Simulation summary

r2SCAN+rVV10 predicts that trigonal Sb2Po (P-3m1) has a net magnetization of 0.0 Bohr magnetons per atom.
r²SCAN gives rhombohedral BiLi2IO6 (R-3) a net magnetization of 0.0 Bohr magnetons per atom.